Simulation summary

Q: What does DFT-r2SCAN give for a (001)-oriented Th<sub>3</sub>Si<sub>4</sub> surface (space group Immm, orthorhombic)?
A: The WF is 2.6 eV.

Q: What does DFT-r2SCAN give for a (001)-oriented Au<sub>3</sub>CuTa<sub>8</sub> surface (space group P4/mmm, tetragonal)?
A: The WF is 4.6 eV.

Task: estimate the DFT-r2SCAN result for a (100)-oriented Cu<sub>4</sub>Te<sub>5</sub>Se surface (space group Pmmn, orthorhombic).
Answer: WF 5.0 eV

Q: What does DFT-r2SCAN give for a (211)-oriented Cr<sub>2</sub>Ti surface (space group Fd-3m, cubic) (no spin)?
A: The WF is 3.9 eV.

Q: What does DFT-r2SCAN give for a (10-12)-oriented C14 Os<sub>2</sub>Zr surface?
A: The WF is 4.1 eV.

Q: What does r2SCAN+rVV10 give for a (110)-oriented Ta<sub>2</sub>Sc<sub>7</sub>N<sub>11</sub> surface (space group P4/mmm, tetragonal)?
A: The WF is 2.9 eV.

Task: estimate the r2SCAN+rVV10 result for the (100) surface of Ba2Sb (space group I4/mmm).
Answer: WF 2.5 eV

Task: estimate the DFT-r2SCAN result for the (201) surface of BaAu3Ga4 (space group P4/mmm).
Answer: WF 3.6 eV

Q: What does DFT-r2SCAN give for the (110) surface of Ac3BeN3 (space group P4/mmm)?
A: The WF is 2.2 eV.

Task: estimate the r2SCAN+rVV10 result for a (11-3)-oriented In<sub>2</sub>AuPdRh surface (space group P2/m, monoclinic).
Answer: WF 4.8 eV

Task: estimate the DFT-r2SCAN result for a (201)-oriented Os<sub>2</sub>ThP<sub>2</sub> surface (space group P4/nmm, tetragonal).
Answer: WF 4.3 eV

Task: estimate the r2SCAN+rVV10 result for the (100) surface of Sn3Te (space group P4/mmm).
Answer: WF 3.9 eV

Q: What does DFT-r2SCAN give for a (01-18)-oriented Hf<sub>4</sub>P<sub>2</sub>N<sub>3</sub> surface (space group R-3m, rhombohedral)?
A: The WF is 3.4 eV.

Task: estimate the DFT-r2SCAN result for a (20-1)-oriented Sn<sub>4</sub>RhSc<sub>4</sub> surface (space group C2/m, monoclinic).
Answer: WF 3.5 eV

Task: estimate the DFT (LDA) result for a (0001)-oriented Pt<sub>6</sub>La<sub>2</sub>Si surface (space group R-3m, rhombohedral).
Answer: WF 4.9 eV

Q: What does DFT-r2SCAN give for the (201) surface of Sc2CuSi2 (space group P4/mbm)?
A: The WF is 4.1 eV.

Q: What does DFT (LDA) give for a (110)-oriented CdHgPd<sub>4</sub>Y surface (space group Cmmm, orthorhombic)?
A: The WF is 4.5 eV.

Task: estimate the DFT-r2SCAN result for a (111)-oriented AlCu<sub>2</sub>Er<sub>6</sub> surface (space group Immm, orthorhombic).
Answer: WF 3.4 eV

Task: estimate the DFT-r2SCAN result for a (010)-oriented Zr<sub>4</sub>Si<sub>5</sub>Se surface (space group Cmcm, orthorhombic).
Answer: WF 4.9 eV

Task: estimate the r2SCAN+rVV10 result for a (100)-oriented ReAgTe<sub>4</sub> surface (space group P2<sub>1</sub>/c, monoclinic).
Answer: WF 4.8 eV

Q: What does r2SCAN+rVV10 give for the (201) surface of CuIrTe2 (space group Pnnm)?
A: The WF is 4.8 eV.

Q: What does DFT-r2SCAN give for a (0001)-oriented Ti<sub>2</sub>KCO<sub>2</sub> surface (space group P6<sub>3</sub>/mmc, hexagonal)?
A: The WF is 2.6 eV.

Task: estimate the DFT-r2SCAN result for the (12-38) surface of LiScRh4Ga2 (space group R-3m).
Answer: WF 4.0 eV

Q: What does DFT-r2SCAN give for a (001)-oriented NbTaN<sub>3</sub> surface (space group Pmmn, orthorhombic)?
A: The WF is 5.2 eV.